{"compound": "SnPb₂Ge₃Se₆", "system": "2D sheet", "method": "DFT-PBE", "enthalpy of mixing from the two-dimensional end members SnGeSe₂ and PbGeSe₂ of the same structure type [meV per atom]": -0.303}